PET-MAD-S 1.6 (machine-learned potential) run on bcc Na, (111) surface plane, t_film = 4.8 Å finished: surface energy σ = 0.29 J/m^2 [observed: Na (bcc, Im-3m): mean surface energy 0.273 J/m² (polycrystal, ultrasonic measurement)]
PBEsol+DMFT run on rhombohedral Sr2Bi2NiTe2O12 (R-3) finished: largest long-lived d-shell local moment in the paramagnetic state = 1.863 μB, largest unscreened (instantaneous) d-shell local moment = 1.902 μB